Computed values

According to r²SCAN+D3(BJ), a 2D sheet of MgPbBr₄ [P2/m] (1 layer) has an EA of 3.42 eV.
At the HSEsol+SOC level, the (11-20) surface of RbMgIrCl₆ [P312] (12.5 Å film) shows an EA of 4.65 eV.
At the HSE12+SOC level, the (10-10) surface of BeZn2STe2 [P63mc] (10.4 Å film) shows an EA of 3.14 eV.
At the MGGAC level, the (101) surface of CdTe [P4₂/mnm] (11.9 Å film) shows an EA of 3.56 eV. In experiments on CdTe (F-43m), the electron affinity is 4.28 eV (p-type).
At the r2SCAN meta-GGA level, the (11-20) surface of trigonal Li₂ZrF₆ (5.0 Å film) shows an EA of 2.01 eV.
According to HSE06 hybrid DFT, the (001) surface of LuVO₄ [P2/c] (7.6 Å film) has an EA of 4.46 eV.
At the mTASK level, the (11-20) surface of Mg₂STe [R3m] (6.4 Å film) shows an EA of 1.55 eV.
According to GGA-PBEsol, the (110) surface of cotunnite (PbCl₂) (3.6 Å film) has an EA of 3.22 eV.
At the r2SCAN meta-GGA level, the (010) surface of LaTaN₂O [P2₁/m] (7.8 Å film) shows an EA of 1.63 eV.
At the HSE06 hybrid DFT level, the (11-20) surface of HgZn₂S₃ [P3m1] (7.8 Å film) shows an EA of 3.92 eV.
At the GGA-PBEsol level, the (100) surface of BaS₃ [Aea2] (10.3 Å film) shows an EA of 3.26 eV.
According to HSE06 hybrid DFT, the (100) surface of RbCaCl3 [P4/mbm] (11.0 Å film) has an EA of 1.89 eV.
At the HISS level, the (110) surface of GaAlNP [Pmc21] (12.1 Å film) shows an EA of 3.56 eV.
At the r²SCAN+rVV10 level, a 2D sheet of Mo₂SSe₂Te [Cm] (2 layers) (remark: doubtful) shows an EA of 4.12 eV.
According to r2SCAN meta-GGA, Vac_S⁰ (next to 2 Mo and 1 W) in a sheet of WMoS₂Te₂ (36-atom cell) (remark: doubtful) has an EA of 3.58 eV.
At the BLYP level, the (010) surface of MgTe [Pmmn] (14.0 Å film) shows an EA of 2.92 eV.